First-principles data

Task: estimate the r²SCAN result for Co3Ir6Sc2Zr [#12] (remark: doubtful: the cells may be in different spin or electronic states, so their differences needn't come from the stated change).
Answer: energy of mixing from ZrIr2Co and ScIr2Co in the P4/mmm structure -10.83 meV/atom